Computed values

* BeTl2SiTe4 in I-42m: DFT-HSE06 computed VBM–CBM gap 0.82 eV
* orthorhombic HfScGe4 in Amm2, orthorhombic: r²SCAN+SOC computed VBM–CBM gap 0.00 eV
* tetragonal NiK2Cl5 in I4mm, tetragonal: DFT (LDA) (remark: doubtful: the gap is so narrow that the bands may be crossed or inverted) computed VBM–CBM gap 0.10 eV
* Al2RhLa, (001) surface slab, ≈11-Å-thick layer, indices in the ordered crystal's lattice basis: DFT-HSE06 computed VBM–CBM gap 0.00 eV
* orthorhombic CdAg2GeS4 in Pmn21, orthorhombic: DFT-HSE06 computed VBM–CBM gap 1.80 eV; vs experimental value: CdAg2GeS4 (orthorhombic): band gap = 2.32 eV
* orthorhombic NiMoP (001) surface in Pnma, orthorhombic, 10.4 Å thick film: DFT-PBEsol computed VBM–CBM gap 0.00 eV; vs experimental value: bulk NiMoP (Fe2P type, P-62m): band gap = 0 eV (a metal, no gap)
* YRhPdIn in F-43m, (110) surface, 9.4 Å film: DFT-HSE06 computed VBM–CBM gap 0.00 eV
* orthorhombic GaIrGe2 (110) surface in Cmcm, orthorhombic, 10.7 Å thick film: OFR2 computed VBM–CBM gap 0.00 eV
* tetragonal PtTiBa (101) surface in P4/nmm, tetragonal, 11.6 Å thick film: DFT-PBEsol computed VBM–CBM gap 0.00 eV
* hexagonal CuNiSrSi (11-20) surface in P-6m2, hexagonal, 4.0 Å thick film: HISS computed VBM–CBM gap 0.00 eV
* orthorhombic GaPd2Sr2 (100) surface in Immm, orthorhombic, 4.3 Å thick film: DFT-r2SCAN computed VBM–CBM gap 0.00 eV
* Mg3ZnO4 in P4/nmm: HISS computed VBM–CBM gap 5.56 eV
* cubic IrNaK2H6 (110) surface in Fm-3m, cubic, 8.5 Å thick film: MVS computed VBM–CBM gap 2.97 eV
* rhombohedral Rh2BaSb in R-3m, rhombohedral: EV93 computed VBM–CBM gap 0.00 eV
* triclinic Ba2Se3 (010) surface in P-1, triclinic, 14.7 Å thick film: DFT-r2SCAN computed VBM–CBM gap 1.83 eV
* BiCdBaF, (100) surface slab, ≈9-Å-thick layer, indices in the ordered crystal's lattice basis: HISS computed VBM–CBM gap 1.09 eV